First-principles data

With DD-r2SCAN, we obtain for Se migration by the vacancy mechanism in 4H-SiC in P63mc (path: the lowest for long-range travel within one plane, on Si's site, paired with a vacancy of Si, charge +1) (remark: a rival form or path lies close; not checked against measurements) a volume of migration, defined as +∂Em/∂p of 10.4 Å³.
Calculations on migration of the hydrogen interstitial in Ir (iridium) (path: the lowest for long-range travel) with DFT (PBEsol) (remark: this method missed its lab check) yield a volume of migration, defined as +∂Em/∂p of 1.1 Å³, a minimum ∂Em/∂ε_biax over orientations, (111) plane, tensile strain positive of -99 meV/%, a highest slope of migration energy vs. tensile biaxial strain in the (111) plane among hop orientations of -21 meV/% and a strain sensitivity of the diffusion (migration) barrier, ∂Em/∂ε, uniaxial stress along [100], tension positive of -12 meV/%.
Calculations on migration of the zinc interstitial in AlN (aluminum nitride) (path: the lowest for long-range travel within one plane, charge 0) with DFT (r2SCAN) (remark: a rival form or path lies close; not checked against measurements) yield a volume of migration, defined as +∂Em/∂p of 1.5 Å³, a biaxial strain sensitivity of the activation energy for migration, (001) plane, tension positive of 22 meV/%, a minimum strain derivative of the migration barrier over orientations, uniaxial stress along [100] (tensile strain positive) of -2 meV/% and an upper limit over orientations of the slope of hopping barrier versus tensile strain, uniaxial loading along [100] of 27 meV/%.
With DFT (PBEsol), we obtain for migration of the tungsten interstitial in Ge (germanium) (path: the lowest for long-range travel, charge 0) (remark: a change of spin could lower the barrier; a rival form or path lies close; the same calculation in r2SCAN missed its lab check) a volume of migration, defined as +∂Em/∂p of 18.7 Å³, a minimum ∂Em/∂ε_biax over orientations, (001) plane, tensile strain positive of -93 meV/%, a highest slope of migration energy vs. tensile biaxial strain in the (001) plane among hop orientations of -92 meV/%, a minimum strain derivative of the migration barrier over orientations, uniaxial stress along [110] (tensile strain positive) of -79 meV/% and an upper limit over orientations of the slope of hopping barrier versus tensile strain, uniaxial loading along [110] of -10 meV/%.
With DFT (r2SCAN), we obtain for migration of the nitrogen interstitial in Al (aluminum) (path: the lowest for long-range travel) (remark: the same calculation in PBEsol missed its lab check) a volume of migration, defined as +∂Em/∂p of -1.1 Å³, a minimum ∂Em/∂ε_biax over orientations, (111) plane, tensile strain positive of -13 meV/%, a highest slope of migration energy vs. tensile biaxial strain in the (111) plane among hop orientations of 18 meV/%, a minimum strain derivative of the migration barrier over orientations, uniaxial stress along [100] (tensile strain positive) of -21 meV/% and an upper limit over orientations of the slope of hopping barrier versus tensile strain, uniaxial loading along [100] of 48 meV/%.
Calculations on migration of the lithium interstitial in cubic diamond (carbon) (path: the lowest for long-range travel, charge +1) with DFT (r2SCAN) (remark: this method missed its lab check) yield a volume of migration, defined as +∂Em/∂p of 1.3 Å³, a biaxial strain sensitivity of the activation energy for migration, (001) plane, tension positive of -64 meV/%, a minimum strain derivative of the migration barrier over orientations, uniaxial stress along [110] (tensile strain positive) of -95 meV/% and an upper limit over orientations of the slope of hopping barrier versus tensile strain, uniaxial loading along [110] of 32 meV/%.
Calculations on migration of the magnesium interstitial in monoclinic zirconia (path: the lowest for long-range travel, charge +2) with DFT (PBEsol) (remark: a rival form or path lies close; not checked against measurements) yield a volume of migration, defined as +∂Em/∂p of 7.8 Å³, a biaxial strain sensitivity of the activation energy for migration, (001) plane, tension positive of -96 meV/% and a strain sensitivity of the diffusion (migration) barrier, ∂Em/∂ε, uniaxial stress along [100], tension positive of -40 meV/%.
Calculations on migration of the cobalt interstitial in ZnO (zinc oxide) (path: the lowest for long-range travel within one plane, charge +2) with DD-r2SCAN (remark: a rival form or path lies close; not checked against measurements) yield a volume of migration, defined as +∂Em/∂p of 7.3 Å³.